SrZnAsI (R-3m) was studied in rVV10, where its bulk modulus K equals 27 GPa.
Within SevenNet-l3i5 (machine-learned potential), MgCa4O5 (I4/m) is found to have a G_VRH of 71.26 GPa, an E_Hill of 174.8 GPa, a c11 of 201.7 GPa, a c12 of 60.90 GPa, a c13 of 60.04 GPa and a c33 of 193.2 GPa.
Ga4Se5S (Cm) was studied in MACE-MPA-0+D3(BJ) (machine-learned potential), where its bulk modulus K equals 37 GPa.
Within rSCAN, NbVC (P4/nmm) is found to have an average volume per atom of 12.3 A^3/atom.
Within rVV10, 1T-VSe2 ((0001) plane strained biaxially by +1.6%) is found to have a lowest zone-centre optic mode frequency (negative when imaginary) of 131.6 cm-1.
Within PBEsol, CdSnS2 (P4/mmm) (remark: without LO-TO splitting) is found to have a highest optical phonon frequency at Γ of 199 cm-1.
Within r²SCAN, CaCu2Sn (R-3m) is found to have an intrinsic resistivity at 300 K of 20.9 μΩ·cm.
Within HISS, Mg5SSe4 (Immm) is found to have a theoretical smallest direct gap of 3.195 eV.